[SCAN] GaAsP2Te6 (space group P21, #4) (remark: doubtful: the gap is so narrow that the bands may be inverted): directionally averaged hole effective mass (harmonic mean) = 0.312 m_0
[PBE0@PBE] ferroelectric LiNbO3 (space group R3c, #161), -1% strain applied along the [11-20] axis: calculated Eg^dir = 6.146 eV; vs experimental value: unstrained LiNbO3 (R3c): smallest direct gap = 3.8 eV (single crystal, optical absorption)
[MACE-MPA-0+D3(BJ) (machine-learned potential)] Cu2HgSiSe4 (space group I-4, #82), -0.8% biaxial strain parallel to (001): cell volume per atom = 22.4 Å^3/atom
[PET-MAD-S 1.6+D3(BJ) (machine-learned potential)] HfSi2O6 (space group C222, #21): cell volume per atom = 16.7 Å^3/atom
[DFT (PBE)] ordered ZrGe0.5Sn0.5 (space group P3m1, #156) (remark: doubtful): cell volume per atom = 24.1 Å^3/atom
[DFT (PBEsol)] CdZn2O3 (space group P63mc, #186), +0.8% strain applied along the [0001] axis: mean strain normal to the load axis = -0.309 %
[PW91] GeTi3O8 (space group Pmmm, #47): formation energy = -2.76 eV per atom
[DFT-LDA] Ba3TaHf2O9 (space group P4/mmm) (remark: doubtful: it includes the strain energy of another functional's geometry): formation energy = -3.57 eV per atom
[DFT (r2SCAN)] HfTiWSi6 (space group P2, #3): average distance from the Hf site to its 10 nearest neighbors = 2.710 Å
[SevenNet-0 (machine-learned potential)] HfWO5 (space group Amm2, #38): cell volume per atom = 14.6 Å^3/atom
[DFT (PBE)] alpha-Zr (space group P63/mmc), +3% biaxial strain in the (10-10) plane (remark: without LO-TO splitting): top zone-centre optical mode = 122 1/cm
[DFT (PBEsol)] Ba2YTaF12 (space group C222, #21): cell volume per atom = 15.3 Å^3/atom